DFT results

Br2CuH4O4Pb2 [P4mm, #99], same cell size and shape as H4Pb2CuO4Cl2
functional: HSE06
largest spin moment on one atom: 0.735 μB

SSe3SnZr [P21/m, #11]
functional: rev-vdW-DF2
energy of formation: -0.9 eV/atom

ordered KSnAs0.5Sb0.25P0.25 [Cm, #8]
functional: r²SCAN
density: 3.986 g/cm³
mean distance to the nearest neighbour: 2.918 Å
lattice constant a: 26.69 Å
lattice constant b: 4.178 Å
lattice constant c: 7.244 Å
β of the conventional cell: 105.6 °

Se4Te2VW2 [P3m1, #156]
functional: PBEsol+DMFT
largest lasting moment of a d shell in the paramagnet: 0.808 μB
largest instantaneous moment of a d shell: 2.030 μB
mass enhancement of the quasiparticles: 1.622